Simulation summary

CuCl₂(001), top Cu atom (originally bonded to 4 Cl) carrying 2 N2H4, 1.67 nm² cell; r2SCAN+rVV10 (remark: a lower magnetic state may exist; a state may be metastable); Bader charge of the Cu atom 1.00 e; total Bader charge of the ligands 0.50 e; outward displacement of the Cu atom 2.68 Å; length of the Cu atom's shortest bond to the surface 2.31 Å; number of the Cu atom's remaining bonds to the surface 2
Cu(111) carrying one adatom, added Cu atom (originally bonded to 3 Cu) carrying 1 Cl and 1 CNCH3, 1.37 nm² cell; r2SCAN+rVV10; Bader charge of the Cu atom 0.48 e; total Bader charge of the ligands -0.58 e; outward displacement of the Cu atom 0.16 Å; length of the Cu atom's shortest bond to the surface 2.49 Å; number of the Cu atom's remaining bonds to the surface 3